Simulation summary

cubic KTaO3 by BLYP -> highest phonon at Γ with LO-TO splitting 741 cm⁻¹